First-principles data

C-type Sc₂O₃, Cu(Sc), 8a site, CN = 6 (O), d_avg = 2.12 Å | r2SCAN with HSE06 band edges (remark: this method missed its lab check on levels) | zero phonon line (electron capture at charge 0) 3.42 eV | relaxation energy (electron capture at charge 0) 0.96 eV | mean phonon energy (electron capture at charge 0) 62 meV | lower bound on the Huang Rhys factor (electron capture at charge 0) 15.4 | classical barrier to nonradiative capture (electron capture at charge 0) 1.57 eV | emission width at 300 K (electron capture at charge 0) 0.63 eV
wurtzite CdS [P63mc], Cr on Cd's site | hybrid DFT (HSE06) (remark: this method missed its lab check on levels) | zero phonon line (electron capture at charge +1) 1.40 eV | relaxation energy (electron capture at charge +1) 0.50 eV | mean phonon energy (electron capture at charge +1) 35 meV | lower bound on the Huang Rhys factor (electron capture at charge +1) 14.0 | classical barrier to nonradiative capture (electron capture at charge +1) 0.41 eV | emission peak if radiative (electron capture at charge +1) 0.91 eV
2H-MoS2 [P63/mmc], Bi on S's site | DD-RSH-CAM (remark: this method missed its lab check on levels) | zero phonon line (electron capture at charge 0) 1.24 eV | relaxation energy (electron capture at charge 0) 0.09 eV | mean phonon energy (electron capture at charge 0) 25 meV | lower bound on the Huang Rhys factor (electron capture at charge 0) 3.5 | classical barrier to nonradiative capture (electron capture at charge 0) 3.75 eV | emission peak if radiative (electron capture at charge 0) 1.15 eV
tetragonal PbTiO3 [P4mm], Bi on Pb's site | hybrid DFT (HSE06) (remark: this method missed its lab check on levels) | zero phonon line (hole capture at charge 0) 2.76 eV | relaxation energy (hole capture at charge 0) 0.79 eV | mean phonon energy (hole capture at charge 0) 81 meV | lower bound on the Huang Rhys factor (hole capture at charge 0) 9.7 | classical barrier to nonradiative capture (hole capture at charge 0) 1.23 eV | emission peak if radiative (hole capture at charge 0) 1.97 eV
ceria (CeO₂) [Fm3̄m], Wᵢ | DD-RSH-CAM (remark: a lower state may be missing; a charge may not be stable; this method missed its lab check on levels) | zero phonon line (hole capture at charge +3) 2.64 eV | relaxation energy (hole capture at charge +3) 0.70 eV | mean phonon energy (hole capture at charge +3) 58 meV | lower bound on the Huang Rhys factor (hole capture at charge +3) 12.1 | classical barrier to nonradiative capture (hole capture at charge +3) 1.36 eV | emission peak if radiative (hole capture at charge +3) 1.95 eV
MgAl2O4 spinel [Fd-3m], Fe on Al's site | DD-RSH-CAM (remark: this method missed its lab check on levels) | zero phonon line (hole capture at charge -1) 6.09 eV | relaxation energy (hole capture at charge -1) 1.35 eV | mean phonon energy (hole capture at charge -1) 78 meV | lower bound on the Huang Rhys factor (hole capture at charge -1) 17.2 | classical barrier to nonradiative capture (hole capture at charge -1) 4.17 eV | emission peak if radiative (hole capture at charge -1) 4.74 eV
YAG (Y₃Al₅O₁₂) [Ia3̄d], Si(Y) | r2SCAN with HSE06 band edges (remark: a charge may not be stable; this method missed its lab check on levels) | zero phonon line (hole capture at charge 0) 4.56 eV | relaxation energy (hole capture at charge 0) 2.22 eV | mean phonon energy (hole capture at charge 0) 43 meV | lower bound on the Huang Rhys factor (hole capture at charge 0) 51.5 | classical barrier to nonradiative capture (hole capture at charge 0) 0.62 eV | emission width at 300 K (hole capture at charge 0) 0.88 eV
HfZrO4 [Cmmm], C on O's site, on the 4g site with 1 Hf + 2 Zr neighbours at a mean 2.10 Å | r2SCAN with HSE06 band edges | zero phonon line (electron capture at charge 0) 2.67 eV | relaxation energy (electron capture at charge 0) 0.91 eV | mean phonon energy (electron capture at charge 0) 58 meV | lower bound on the Huang Rhys factor (electron capture at charge 0) 15.6 | classical barrier to nonradiative capture (electron capture at charge 0) 0.86 eV | emission width at 300 K (electron capture at charge 0) 0.60 eV
GaN, Sb(Ga) | r2SCAN with HSE06 band edges | zero phonon line (hole capture at charge +1) 2.47 eV | relaxation energy (hole capture at charge +1) 0.64 eV | mean phonon energy (hole capture at charge +1) 75 meV | lower bound on the Huang Rhys factor (hole capture at charge +1) 8.6 | classical barrier to nonradiative capture (hole capture at charge +1) 1.29 eV | emission width at 300 K (hole capture at charge +1) 0.55 eV
beta-Si₃N₄, Taᵢ | DD-RSH-CAM (remark: a lower state may be missing; this method missed its lab check on levels) | zero phonon line (hole capture at charge +1) 3.89 eV | relaxation energy (hole capture at charge +1) 0.62 eV | mean phonon energy (hole capture at charge +1) 90 meV | lower bound on the Huang Rhys factor (hole capture at charge +1) 7.0 | classical barrier to nonradiative capture (hole capture at charge +1) 4.26 eV | emission peak if radiative (hole capture at charge +1) 3.26 eV
β-SiC, Mo(Si) | DD-RSH-CAM | zero phonon line (hole capture at charge 0) 1.33 eV | relaxation energy (hole capture at charge 0) 0.31 eV | mean phonon energy (hole capture at charge 0) 92 meV | lower bound on the Huang Rhys factor (hole capture at charge 0) 3.4 | classical barrier to nonradiative capture (hole capture at charge 0) 0.82 eV | emission peak if radiative (hole capture at charge 0) 1.01 eV
t-ZrO₂, Coᵢ | r2SCAN with HSE06 band edges (remark: a lower state may be missing) | zero phonon line (hole capture at charge +1) 3.08 eV | relaxation energy (hole capture at charge +1) 0.87 eV | mean phonon energy (hole capture at charge +1) 54 meV | lower bound on the Huang Rhys factor (hole capture at charge +1) 16.2 | classical barrier to nonradiative capture (hole capture at charge +1) 1.40 eV | emission width at 300 K (hole capture at charge +1) 0.58 eV
HfO2 [Pca21], interstitial K | hybrid DFT (HSE06) (remark: the carriers may be the host's own; a lower state may be missing; this method missed its lab check on levels) | zero phonon line (hole capture at charge 0) 4.80 eV | relaxation energy (hole capture at charge 0) 1.27 eV | mean phonon energy (hole capture at charge 0) 58 meV | lower bound on the Huang Rhys factor (hole capture at charge 0) 22.0 | classical barrier to nonradiative capture (hole capture at charge 0) 2.47 eV | emission peak if radiative (hole capture at charge 0) 3.54 eV
ZnTe, Crᵢ | r2SCAN+rVV10 with HSE06 band edges (remark: a lower state may be missing; the guest may have taken a host atom's site) | zero phonon line (hole capture at charge 0) 1.68 eV | relaxation energy (hole capture at charge 0) 1.07 eV | emission width at 300 K (hole capture at charge 0) 0.56 eV
MgO, B(O) | r2SCAN with HSE06 band edges (remark: an unsure finite-size correction) | zero phonon line (electron capture at charge +4) 4.91 eV | relaxation energy (electron capture at charge +4) 1.46 eV | mean phonon energy (electron capture at charge +4) 86 meV | lower bound on the Huang Rhys factor (electron capture at charge +4) 16.9 | classical barrier to nonradiative capture (electron capture at charge +4) 2.04 eV | emission width at 300 K (electron capture at charge +4) 0.87 eV
ordered PbZr₀.₅Ti₀.₅O₃ [R3m], Crᵢ | hybrid DFT (HSE06) (remark: a lower state may be missing; this method missed its lab check on levels) | zero phonon line (electron capture at charge +3) 1.99 eV | relaxation energy (electron capture at charge +3) 0.62 eV | mean phonon energy (electron capture at charge +3) 63 meV | classical barrier to nonradiative capture (electron capture at charge +3) 0.76 eV | emission peak if radiative (electron capture at charge +3) 1.37 eV | emission width at 300 K (electron capture at charge +3) 0.51 eV